Calculated properties

crystal, case, method, remark, initial-state chemical shift of the O 1s binding energy from its mean in the defect-free film [eV], initial-state ΔBE(O 1s) vs. the same atom without the defect [eV]
amorphous InGaZnO4 of low density (5.53 g/cm³), "O atom (bonded to 1 In and 2 Ga; 2.93 Å from the defect) at an O vacancy holding two H (charge 0; as two H on metals; the missing O was bonded to 2 In and 1 Zn; nearest metals In at 2.0 Å, Zn at 2.1 Å, In at 2.1 Å, Zn at 3.6 Å and Zn at 3.6 Å)", r2SCAN meta-GGA, not checked against measurements; a learned potential made the glass; with the core hole its sign may differ, -0.06, 0.02
amorphous phase of In-Ga-Zn-O with 1:4:1 cation stoichiometry, "O atom (bonded to 1 In and 2 Ga; 3.48 Å from the defect) at an O vacancy holding one H (charge +1; as H on metal; the missing O was bonded to 1 In and 2 Ga; nearest metals Ga at 1.9 Å, In at 2.5 Å, Ga at 2.9 Å, Ga at 2.9 Å and Ga at 3.3 Å)", r2SCAN meta-GGA, "not checked against measurements; a learned potential made the glass; without the cell's charged background, about 0.2 eV higher per unit of positive charge; with the core hole its sign may differ", 0.18, 0.04